Calculated properties

Within HSE, a (010)-oriented Sr2Pt2In surface in C2/c (t_film = 8.9 Å) (remark: doubtful: it includes the strain energy of another functional's geometry) is found to have a surface energy of 0.93 J/m2.
An indium dopant on a palladium site in orthorhombic PdSi (substitution level 1/16) was studied in GGA-PBEsol, where its substitutional energy equals 3.16 eV.
a (110)-oriented ordered Hf0.2Zr0.8C surface in I4/mmm (t_film = 7.0 Å) was studied in GGA-PBEsol, where its WF equals 3.90 eV.
A fluorine dopant on a chlorine site in Cu2Te2O5Cl2 in P-4 (substitution level 1/8) was studied in GGA-PBEsol (remark: not the ground state), where its substitutional energy equals -1.31 eV.